Computed values

At the r2SCAN meta-GGA level, K3Ca2HfO6 (C2/m) shows an E_f of -2.58 eV per atom.
According to r2SCAN meta-GGA, Al1 Mn3 Zr2 (C2/m, monoclinic) has a shear modulus G of 78.7 GPa, a modulus of elasticity in tension of 182 GPa, a Poisson's ratio (μ) of 0.16, a mass density of 6.11 g/cc, a bulk modulus of elasticity of 89.0 GPa and a universal anisotropy index A^U of 0.05.
According to r2SCAN meta-GGA, AuScS2 (C2/c) has a formation energy relative to the convex hull of 43 meV/atom, an E_coh per atom of 4.71 eV per atom, a mass density of 5.83 g/cc and a heat of formation with spin-orbit effects included of -1.361 eV per atom.
At the r2SCAN+rVV10 level, C₁₆H₁₆O₅ (P2₁, monoclinic) shows an average volume of carbon atoms by Bader partitioning of 9.3 Å^3, an average volume of hydrogen atoms by Bader partitioning of 5.8 Å^3 and an average volume of oxygen atoms by Bader partitioning of 15.1 Å^3.